First-principles data

Compound, Space group, Method, Result
W2CuYO8, P-1, r2SCAN, elastic constant C11 173 GPa; elastic constant C12 96.5 GPa; elastic constant C13 53.0 GPa; elastic constant C22 243 GPa; elastic constant C23 82.4 GPa; elastic constant C33 112 GPa
RhSrTeO6, P-31c, r2SCAN, elastic constant C11 224 GPa; elastic constant C12 113 GPa; elastic constant C13 59.6 GPa; elastic constant C33 112 GPa; elastic constant C44 42.2 GPa; elastic constant C15 15.2 GPa